At the RPBE//r2SCAN+rVV10 level, the reaction Ni* + 2 Cl* + NMe3(g) → Ni vacancy + NiCl2(NMe3)(g) at a top Ni atom (originally bonded to 5 Cl) on NiCl2 surface with (10-14) orientation (1.44 nm² cell) (remark: not checked against measurements) shows a net reaction energy per atom removed of 0.62 eV.
At the PBE0-D3(BJ)//ωB97X-D3(BJ) level, gaseous SnI4 (name: tin tetraiodide) (remark: not checked against measurements; probably a little low, as the bonds to iodine come out too short) shows a vertical first electron affinity of 1.88 eV and a vertical detachment energy of the anion of 2.99 eV.
At the DFT-r2SCAN level, an O atom (bonded to 1 In and 2 Ga; 3.45 Å from the defect) at interstitial H (charge +1; as a hydroxyl; nearest metals Zn at 2.5 Å, Zn at 2.5 Å, Zn at 2.5 Å, Ga at 3.2 Å and Ga at 3.2 Å) in non-crystalline In–Ga–Zn oxide with [In]:[Ga]:[Zn] = 1:2:1 (remark: such values missed their lab check; a learned potential made the glass) shows a C_Q (e²qQ/h) of ¹⁷O of 6.43 MHz and an asymmetry parameter of the nuclear quadrupole interaction of 0.31.
At the B2GP-PLYP-D3(BJ)//ωB97X-D3(BJ) level, the gas-phase dissociation CF2CFCF2 → CF2=C=CF2 + F (parent molecule: pentafluoroallyl radical) (remark: not checked against measurements) shows a dissociation energy at 0 K of 2.60 eV.